{"formula": "orthorhombic PtNi3Ge2Si2", "sg": "No. 38", "case": "Zn_{Ni} (10-fold site), site fraction 1/12", "xc": "r2SCAN", "electronic DOS in a window of about ±0.4 eV centered on the Fermi energy [states/eV per atom]": 0.347}
{"formula": "Y2C2IBr", "case": "Se_{Br} in a sheet, site fraction 1/4", "xc": "LDA", "electronic DOS in a window of about ±0.4 eV centered on the Fermi energy [states/eV per atom]": 0.243}
{"formula": "In4Ga4Sb3AsBi4", "sg": "R3m", "xc": "PBEsol", "electronic DOS in a window of about ±0.4 eV centered on the Fermi energy [states/eV per atom]": 0.140, "enthalpy of mixing ΔH_mix from the R3m end members InGaSbBi and InGaAsBi [meV atom⁻¹]": 12.96}
{"formula": "hexagonal NbMoS2Se2", "sg": "No. 187", "case": "Sb_{Nb}, site fraction 1/4", "xc": "GFN1-xTB (tight binding)", "electronic DOS in a window of about ±0.4 eV centered on the Fermi energy [states/eV per atom]": 0.462}
{"formula": "tetragonal Cu4TiP2As2", "sg": "No. 123", "case": "neutral As_{Ti}, 36-site supercell", "xc": "optB88-vdW", "electronic DOS in a window of about ±0.4 eV centered on the Fermi energy [states/eV per atom]": 0.510}
{"formula": "orthorhombic Hf3Ge4Si2", "sg": "No. 21", "xc": "PBEsol", "electronic DOS in a window of about ±0.4 eV centered on the Fermi energy [states/eV per atom]": 0.363}
{"formula": "Ge3C", "sg": "Cm", "xc": "LDA", "electronic DOS in a window of about ±0.4 eV centered on the Fermi energy [states/eV per atom]": 0.123}
{"formula": "cubic YIn3N4", "sg": "No. 221", "case": "Ge_{N} (next to 6 In), site fraction 1/16", "xc": "PBEsol", "electronic DOS in a window of about ±0.4 eV centered on the Fermi energy [states/eV per atom]": 0.238}